{"compound": "hydroxyl-covered monoclinic HfO2(-111) with OH densities of 2.3 nm⁻² (terminal) and 2.3 nm⁻² (bridging)", "system": "C atom (in C12H29N3Ta; bonded to 2 H, N and C; one of 4 alike) of the adsorbed product of the step O-H* + Ta(NtBu)(NEt2)3 → O-Ta(NtBu)(NEt2)2* + HNEt2, adsorbed at an areal density of 0.76/nm²", "method": "PBEsol ΔSCF on r2SCAN+rVV10 geometries", "remark": "not checked against measurements; the product may have lower forms", "core-level C 1s binding-energy shift (relative to C bonded to 2 H, N and C in gaseous Ta(NtBu)(NEt2)3, a mean over 6 such atoms) [eV]": -0.49}
{"compound": "Ru(0001) slab with an ordered (2×2) overlayer of O adatoms in threefold hcp positions (¼ monolayer)", "system": "C atom (bonded to 3 H and N; C-N 1.47 Å; one of 3 alike) of intact adsorbed SiH2(NMe2)2, adsorbed at an areal density of 0.99/nm²", "method": "RPBE ΔSCF on r2SCAN+rVV10 geometries", "remark": "not checked against measurements; at best metastable, as a reacted form is lower; a bond of the surface opens", "core-level C 1s binding-energy shift (relative to C bonded to 3 H and N in gaseous SiH2(NMe2)2, after adding the adsorbate-free surface's work function) [eV]": -1.36}
{"compound": "SiO2 on 4H-SiC(0001) and (000-1) (model 4)", "system": "C atom (bonded to 1 N at 1.43 Å and 3 C at 1.64 to 1.69 Å; bonded to the added N; 0.9 Å into the 4H-SiC from the interface at the Si face (0001) of 4H-SiC) at a regular C-C bond with added NH (charge 0; 0.1 Å into the 4H-SiC from the interface at the Si face (0001) of 4H-SiC) in a stack", "method": "PBEsol ΔSCF on HSE06 geometries", "remark": "atoms' shifts narrowly missed their lab check; one small model of the interface; a bond of the stack has broken; the named bond stays whole, and another breaks", "C 1s BE shift vs. the same atom without the defect [eV]": 0.87, "ΔEB^initial(C 1s) vs. the same atom without the defect [eV]": 0.94, "core-hole screening contribution to the C 1s shift with respect to the same atom in the absence of the defect [eV]": -0.07}
{"compound": "α-cristobalite SiO2(101) slab with single (Q3) silanols at a coverage of 4.9 nm⁻²", "system": "C atom (in a molecule with no bond to the surface; bonded to 3 H and N; one of 6 alike) of intact adsorbed SiH(NMe2)3, adsorbed at an areal density of 0.61/nm²", "method": "r2SCAN ΔSCF on r2SCAN+rVV10 geometries", "remark": "not checked against measurements", "C 1s core-level shift relative to C bonded to 3 H and N in gas-phase SiH(NMe2)3 [eV]": -0.28}